First-principles data

## Zr2In2Si3Te in Pmmm, #47
r2SCAN+rVV10 results
elongation of the equilibrium shape: 1.08
flatness of the equilibrium shape: 3.65
share of the equilibrium shape on its main form of face: 67 %
mean surface energy of the equilibrium shape: 0.63 J/m²
formation energy of a 5 nm particle: -0.436 eV per atom
sphericity of the equilibrium shape: 0.68

## Zn4PS2Cl in I-42m
HSE06 results
magnetic moment: 0.00 μB/atom